Computed values

formula & case & method & remark & result \\
\hline
ferrous bromide & 2D sheet, bilayer, 0° twist, Br over deeper-lying Br & LDA & - & density of states within about 0.2 eV of the Fermi energy 1.082 states/eV per atom; spin polarization around the Fermi energy -100 %; maximum site-projected spin moment 3.441 μB \\
HfSTe & 2D sheet, 180°-twisted bilayer, Te-on-Te stacking & PBE+D3(BJ) & - & density of states within about 0.2 eV of the Fermi energy 0.227 states/eV per atom; bilayer E$_{bind}$ per unit area 0.397 J m-2 \\
B$_2$CTe & 2D sheet, bilayer, 0° twist, B atop Te & PBEsol & - & density of states within about 0.2 eV of the Fermi energy 0.247 states/eV per atom \\
Cr$_2$S$_2$Se & 2D sheet & LDA (VWN) & doubtful: the cells may be in different spin or electronic states, so their differences needn't come from the stated change & density of states within about 0.2 eV of the Fermi energy 0.945 states/eV per atom; spin polarization around the Fermi energy 11.88 %; maximum site-projected spin moment 2.189 μB \\
VS2 & sheet, two layers, parallel, S over V & LDA & - & density of states within about 0.2 eV of the Fermi energy 0.948 states/eV per atom; maximum site-projected spin moment 0.002 μB \\
ordered Zr$_{0.5}$Ti$_{0.5}$Br & 2D sheet, bilayer, 0° twist, Br at the hollow site & LDA & - & density of states within about 0.2 eV of the Fermi energy 0.606 states/eV per atom; bilayer E$_{bind}$ per unit area 0.162 J m-2 \\
HfSeTe & 2D sheet, bilayer, 0° twist, Te atop Se & PBE & - & density of states within about 0.2 eV of the Fermi energy 0.212 states/eV per atom \\
Al2GeI2 & sheet, two layers, parallel, I over Ge & r²SCAN+D3(BJ) & - & density of states within about 0.2 eV of the Fermi energy 0.186 states/eV per atom \\
TiSSe & 2D sheet, bilayer, one layer rotated by 180°, S directly above Ti & PBE+D3(BJ) & - & density of states within about 0.2 eV of the Fermi energy 0.255 states/eV per atom; bilayer E$_{bind}$ per unit area 0.477 J m-2 \\
PtTe2 & sheet, two layers, parallel, Te over a deeper Te & PBE & - & density of states within about 0.2 eV of the Fermi energy 0.296 states/eV per atom \\
titanium diselenide & 2D sheet & LDA & - & density of states within about 0.2 eV of the Fermi energy 0.330 states/eV per atom \\
ZrTe2 & sheet, two layers, parallel, Te over Zr & PBE+D3(BJ) & - & density of states within about 0.2 eV of the Fermi energy 0.320 states/eV per atom; bilayer E$_{bind}$ per unit area 0.440 J m-2 \\
tantalum diselenide & 2D sheet & PBE+D3(BJ) & - & density of states within about 0.2 eV of the Fermi energy 0.804 states/eV per atom \\
cobalt ditelluride & 2D sheet, bilayer, 0° twist, Te atop Co & MS2 & - & density of states within about 0.2 eV of the Fermi energy 0.430 states/eV per atom \\
niobium disulphide & 2D sheet, 2L, parallel orientation, S eclipsing S & LDA & - & density of states within about 0.2 eV of the Fermi energy 0.832 states/eV per atom \\
PtNiSe$_2$ & 2D sheet, 180°-twisted bilayer, Se-on-Se stacking & LDA & - & density of states within about 0.2 eV of the Fermi energy 0.518 states/eV per atom \\
InBiPBr & 2D sheet, bilayer, one layer rotated by 180°, Bi directly above P & LDA & doubtful & density of states within about 0.2 eV of the Fermi energy 0.192 states/eV per atom \\
ZIS & 2D sheet, two monolayers stacked with a 180° twist, sulfur above deeper-lying sulfur & PBEsol & doubtful & density of states within about 0.2 eV of the Fermi energy 0.120 states/eV per atom \\
iridium dioxide & 2D sheet, 180°-twisted bilayer, O-on-O stacking & rev-vdW-DF2 & - & density of states within about 0.2 eV of the Fermi energy 0.836 states/eV per atom; bilayer E$_{bind}$ per unit area 0.219 J m-2 \\
CdSiSeTe$_2$ & 2D sheet, 180°-twisted bilayer, Te-on-Te stacking & PBE & doubtful & density of states within about 0.2 eV of the Fermi energy 0.374 states/eV per atom \\
NbSe2 & sheet, two layers, turned 180°, Se over a hollow & LDA & - & density of states within about 0.2 eV of the Fermi energy 0.843 states/eV per atom; bilayer E$_{bind}$ per unit area 0.354 J m-2 \\
zinc thioaluminate & 2D sheet, bilayer, 0° twist, S over deeper-lying S & vdW-DF-cx & - & density of states within about 0.2 eV of the Fermi energy 0.111 states/eV per atom \\
VSSe & 2D sheet, bilayer, one layer rotated by 180°, Se directly above V & rSCAN & - & density of states within about 0.2 eV of the Fermi energy 0.345 states/eV per atom; spin polarization around the Fermi energy 5.26 %; maximum site-projected spin moment 1.015 μB \\
tantalum(IV) sulfide & 2D sheet, 2L, parallel orientation, S eclipsing S & rev-vdW-DF2 & - & density of states within about 0.2 eV of the Fermi energy 0.516 states/eV per atom; bilayer E$_{bind}$ per unit area 0.265 J m-2 \\
In$_2$GaSe$_4$ & 2D sheet, 2L, parallel orientation, Se eclipsing Se & rev-vdW-DF2 & - & density of states within about 0.2 eV of the Fermi energy 0.440 states/eV per atom \\
NbSSe & 2D sheet, bilayer, one layer rotated by 180°, Se directly above S & rSCAN & - & density of states within about 0.2 eV of the Fermi energy 0.881 states/eV per atom \\
ordered In$_{0.5}$Ga$_{0.5}$O & 2D sheet, bilayer, one layer rotated by 180°, O directly above In & optB88-vdW & doubtful & density of states within about 0.2 eV of the Fermi energy 0.159 states/eV per atom \\
ZrCl & sheet & LDA & doubtful & density of states within about 0.2 eV of the Fermi energy 0.250 states/eV per atom \\
ZrSeTe & 2D sheet, bilayer, 0° twist, Se atop Zr & LDA & - & density of states within about 0.2 eV of the Fermi energy 0.260 states/eV per atom \\
TaSTe & 2D sheet, bilayer, 0° twist, S atop Ta & PW91 & - & density of states within about 0.2 eV of the Fermi energy 0.752 states/eV per atom \\
GeGaSbTe$_4$ & 2D sheet, 2L, parallel orientation, Te eclipsing Te & rVV10 & - & density of states within about 0.2 eV of the Fermi energy 0.676 states/eV per atom; bilayer E$_{bind}$ per unit area 0.336 J m-2 \\
ferrous iodide & 2D sheet, bilayer, 0° twist, I atop Fe & LDA & - & density of states within about 0.2 eV of the Fermi energy 1.296 states/eV per atom; spin polarization around the Fermi energy -95.01 %; maximum site-projected spin moment 3.377 μB \\